Computed values

crystal & system & method & remark & O K-edge σ_abs at peak 1 of 2 [Mb] & absolute height of the 2nd of 2 peaks in the oxygen K-edge absorption spectrum [Mb] \\
\hline
amorphous InGaZnO4 & O atom (neighbours Zn at 1.99 Å (which has 4 O), In at 2.15 Å (4 O), In at 2.18 Å (5 O), In at 2.34 Å (6 O); 1.94 Å from the defect) at an O vacancy (charge +2; the missing O was bonded to 2 In and 2 Zn; nearest metals Zn at 2.0 Å, In at 2.2 Å, In at 2.5 Å, Zn at 2.6 Å and Ga at 3.1 Å), 1 eV broadening, energy scale calibrated to ZnO's measured peak & r²SCAN with half a core hole & not checked against measurements; a learned potential made the glass; includes a lasting rearrangement of the glass & 1.11 & 0.91 \\